Computed values

Task: estimate the MACE-MPA-0 (machine-learned potential) result for Mn2Fe3Ni2 (space group I4mm).
Answer: K0 157 GPa

Task: estimate the PBEsol result for MnNiSn (space group Cmcm).
Answer: K0 132 GPa

Task: estimate the LDA result for Hf3Sn (space group Pm-3m).
Answer: K0 128 GPa

Q: What does PET-OMat-S (machine-learned potential) give for Hf6VCrMn8 (space group I4/mmm)?
A: The K0 is 126 GPa.

Q: What does r2SCAN give for Re3Ir (space group Pm-3m) (same cell size and shape as Mn3Ir)?
A: The K0 is 337 GPa.

Q: What does PBEsol give for ordered Zr0.5Ti0.5PdSi (space group P-4m2)?
A: The K0 is 155 GPa.

Task: estimate the PET-OMat-S (machine-learned potential) result for Hf2Mn2N (space group Cmmm).
Answer: K0 139 GPa

Q: What does PBEsol give for Sc2Rh4CdAl (space group P4/mmm) (on the lattice of Sc2Rh4TlAl)?
A: The K0 is 157 GPa.